DFT results

formula	symmetry	theory	result	measured
Mn5WP6O24	P1, No. 1	r2SCAN+U shifted to the HSE06 gap	refractive index at 589 nm (at 66° from a) 1.97; refractive index at 589 nm (at 45° from c) 2.10; refractive index at 589 nm (at 26° from a) 2.18	-
C14H12CuN2O8S2	P-1, No. 2	r2SCAN+rVV10 shifted to the HSE06 gap	refractive index at 589 nm (at 49° from a) 1.56; refractive index at 589 nm (at 47° from a) 1.90; refractive index at 589 nm (at 32° from b) 1.91	-
Ag4GeTe3	Cc, No. 9	r2SCAN+rVV10 shifted to the HSE06 gap	refractive index at 589 nm (at 39° from a) 3.78; refractive index at 589 nm (at 35° from c) 3.42; refractive index at 589 nm (along b) 3.54	-
VSnTlI6	P312, No. 149	r2SCAN+U+rVV10 shifted to the HSE06 gap	refractive index at 589 nm (across c) 2.43; refractive index at 589 nm (along c) 2.42	-
α-KMo2O13P3	-	r2SCAN+U shifted to the HSE06 gap	refractive index at 589 nm (at 6° from c) 1.74; refractive index at 589 nm (nearly perpendicular to the bc plane) 1.77; refractive index at 589 nm (along b) 1.85	-
PaCa2Cs3Se6	C2/m, No. 12	r2SCAN+rVV10 shifted to the HSE06 gap	refractive index at 589 nm (perpendicular to the ab plane) 2.27; refractive index at 589 nm (along a) 2.32; refractive index at 589 nm (along b) 2.32	-
ScBeLa3S7	P6_3, No. 173	r2SCAN shifted to the HSE06 gap	refractive index at 589 nm (across c) 2.70; refractive index at 589 nm (along c) 2.74	-
Cd2P3I	C2/c, No. 15	r2SCAN shifted to the HSE06 gap	refractive index at 589 nm (along b) 3.36; refractive index at 589 nm (at 22° from a) 3.40; refractive index at 589 nm (at 31° from c) 3.45	-
Ba7ZrB6O18	R-3, No. 148	r2SCAN shifted to the HSE06 gap	refractive index at 589 nm (across c) 1.76; refractive index at 589 nm (along c) 1.77	-
Bi2ZrCs2	Ibam, No. 72	r2SCAN shifted to the HSE06 gap with spin–orbit coupling	refractive index at 589 nm (along a) 2.72; refractive index at 589 nm (along b) 2.66; refractive index at 589 nm (along c) 3.38	-
ScAg4F7	C2/m, No. 12	r2SCAN shifted to the HSE06 gap	refractive index at 589 nm (along b) 1.73; refractive index at 589 nm (at 38° from c) 1.75; refractive index at 589 nm (at 25° from a) 1.80	-
Rb2BiWO8P	Ibca, No. 73	r2SCAN shifted to the HSE06 gap with spin–orbit coupling	refractive index at 589 nm (along a) 1.84; refractive index at 589 nm (along b) 1.86; refractive index at 589 nm (along c) 1.82	-
Li6NiO4	Pmmn	r2SCAN+U shifted to the HSE06 gap	refractive index at 589 nm (along a) 1.74; refractive index at 589 nm (along b) 1.77; refractive index at 589 nm (along c) 1.72	-
SrYbI2F2	P4mm	r2SCAN+rVV10 shifted to the HSE06 gap	refractive index at 589 nm (across c) 1.92; refractive index at 589 nm (along c) 1.85	-
Mg4RbAs2P	P4/mmm, No. 123	r2SCAN+rVV10 shifted to the HSE06 gap	refractive index at 589 nm (across c) 2.93; refractive index at 589 nm (along c) 2.91	-
MgNaP	P4/nmm, No. 129	r2SCAN shifted to the HSE06 gap	refractive index at 589 nm (across c) 2.83; refractive index at 589 nm (along c) 2.73	-
Cu2BaCs2Cl6	C2/m, No. 12	r2SCAN+rVV10 shifted to the HSE06 gap	refractive index at 589 nm (at 10° from c) 1.71; refractive index at 589 nm (along b) 1.72; refractive index at 589 nm (nearly perpendicular to the bc plane) 1.74	-
TaAcS4	I4_1/amd, No. 141	r2SCAN+rVV10 shifted to the HSE06 gap	refractive index at 589 nm (across c) 2.44; refractive index at 589 nm (along c) 2.63	-
C4H4N8	P2_1/c, No. 14	r2SCAN+rVV10 shifted to the HSE06 gap	refractive index at 589 nm (at 53° from c) 1.53; refractive index at 589 nm (along b) 1.86; refractive index at 589 nm (at 27° from a) 2.47	-
LiClO4·3H2O	P6_3mc, No. 186	r2SCAN+rVV10 shifted to the HSE06 gap	refractive index at 589 nm (across c) 1.56; refractive index at 589 nm (along c) 1.52	refractive index 1.4832 (hexagonal, single crystal, at 589 nm, in the basal plane, 298 K), refractive index 1.447 (H4_18, at 589 nm, along c)
NH4AgMoSe4	P1, No. 1	r2SCAN+rVV10 shifted to the HSE06 gap	refractive index at 589 nm (nearly perpendicular to the ac plane) 2.86; refractive index at 589 nm (at 16° from a) 3.27; refractive index at 589 nm (at 42° from c) 3.49	-
NaKPo	Pnma, No. 62	r2SCAN+rVV10 shifted to the HSE06 gap	refractive index at 589 nm (along a) 2.53; refractive index at 589 nm (along b) 2.55; refractive index at 589 nm (along c) 2.60	-
KAsP2O8	R-3	r2SCAN shifted to the HSE06 gap	refractive index at 589 nm (across c) 1.63; refractive index at 589 nm (along c) 1.68	-
RbBiIF3	C2/m	r2SCAN shifted to the HSE06 gap	refractive index at 589 nm (at 12° from c) 1.90; refractive index at 589 nm (at 12° from a) 1.96; refractive index at 589 nm (along b) 2.03	-